DFT results

Q: What does r²SCAN give for Ni2MoIrSi4 (Pm) (on the lattice of IrCoNi2Si4)?
A: The density of states N(E) averaged over approximately E_F ± 0.2 eV is 0.434 states/eV per atom.

Task: estimate the TPSS result for SrInN (P4_2/mmc) (on the lattice of LiSrN).
Answer: density of states N(E) averaged over approximately E_F ± 0.2 eV 0.426 states/eV per atom